Calculated properties

Calculations on monoclinic In2GaAlAs3N (Pm) with DFT-LDA yield an energy of mixing ΔE_mix (reference states: In2GaAlN4 and In2GaAlAs4, both in space group Pm) of 66.39 meV per atom.